Computed values

Al4GaSiY2 [Amm2, #38] / PBEsol / density of states within about 0.2 eV of the Fermi energy: 0.231 states/eV per atom / isotropic shear modulus μ (Hill approximation): 39.83 GPa / Hill Young's modulus E_H: 102.6 GPa / ν (Hill average): 0.289 / polycrystalline longitudinal elastic wave velocity v_l: 5.586 km/s / S-wave velocity of the polycrystalline material: 3.045 km/s
AlIr7 [I4/mmm, #139] / vdW-DF / density of states within about 0.2 eV of the Fermi energy: 0.779 states/eV per atom
CrCdO2 [R-3m] / TM / density of states within about 0.2 eV of the Fermi energy: 0.382 states/eV per atom / average Fermi velocity: 3.434 10⁵ m/s / spin polarisation in the vicinity of the Fermi level: 65.14 % / largest atomic spin magnetic moment: 2.558 Bohr magnetons
L12 TiPd3 [Pm-3m], -3% biaxial strain in the (111) plane, other dimensions held / LDA / density of states within about 0.2 eV of the Fermi energy: 0.518 states/eV per atom / average Fermi velocity: 2.210 10⁵ m/s / ΔE vs. the undeformed cell: 50.82 meV/atom / mean in-plane normal stress in the tension-positive convention: -20.85 GPa